Computed values

sapphire (aluminum oxide), Fe at the Al position, +2 charge state with 3 unpaired e⁻ by r2SCAN + T-matrix (remark: not checked against measurements; the defect's scattering is probably a little low; a charged defect's resonance can depend on the cell's size; leaves out scattering by the defect's spin or reorientation) → lowest resonant phonon-scattering frequency, sharp or broad, from the scattering phase shifts 10 THz
cubic boron nitride, Mg at the B position, +1 charge state with 2 unpaired e⁻ by HSE06 (partly with r2SCAN force constants) + T-matrix (remark: not checked against measurements; the defect's scattering is probably a little low; a charged defect's resonance can depend on the cell's size; leaves out scattering by the defect's spin or reorientation; rough, as its spin state depends on the k-points) → lowest resonant phonon-scattering frequency, sharp or broad, from the scattering phase shifts 8.3 THz
3C-SiC [F-43m], Cu on C's site, charge +3, Cu relaxed off the site, like an interstitial beside a vacancy by PBEsol (partly with r2SCAN force constants) + T-matrix (remark: not checked against measurements; the defect's scattering is probably a little low; a charged defect's resonance can depend on the cell's size; from a small supercell, whose images affect the defect strongly) → lowest resonant phonon-scattering frequency, sharp or broad, from the scattering phase shifts 3.7 THz
β-silicon nitride, Nb at the Si position, q = +1 by PBEsol (partly with r2SCAN force constants) + T-matrix (remark: not checked against measurements; the defect's scattering is probably a little low; a charged defect's resonance can depend on the cell's size; this method makes the pure crystal's conductivity far too high) → lowest resonant phonon-scattering frequency, sharp or broad, from the scattering phase shifts 4.2 THz
wurtzite zinc oxide, Sb at the Zn position, q = +3 by PBEsol (partly with r2SCAN force constants) + T-matrix (remark: not checked against measurements; the defect's scattering is probably a little low; a charged defect's resonance can depend on the cell's size; the change in the bonds probably reaches beyond the atoms calculated) → lowest resonant phonon-scattering frequency, sharp or broad, from the scattering phase shifts 1.5 THz
beta-gallium(III) oxide [C2/m, No. 12], H at the O position, +1 charged defect at the triply coordinated O position with two Ga neighbors on tetrahedral sites by HSE06 (partly with r2SCAN force constants) + T-matrix (remark: not checked against measurements; the defect's scattering is probably a little low; a charged defect's resonance can depend on the cell's size) → lowest resonant phonon-scattering frequency, sharp or broad, from the scattering phase shifts 3.2 THz
bixbyite indium(III) oxide [Ia-3, No. 206], Fe interstitial defect, +3 charge state with 5 unpaired e⁻ by r2SCAN + T-matrix (remark: not checked against measurements; the defect's scattering is probably a little low; a charged defect's resonance can depend on the cell's size; leaves out scattering by the defect's spin or reorientation) → lowest resonant phonon-scattering frequency, sharp or broad, from the scattering phase shifts 1.3 THz
wurtzite AlN [P63mc], Se on N's site, charge +1 by PBEsol (partly with r2SCAN force constants) + T-matrix (remark: not checked against measurements; the defect's scattering is probably a little low; a charged defect's resonance can depend on the cell's size) → lowest resonant phonon-scattering frequency, sharp or broad, from the scattering phase shifts 3.6 THz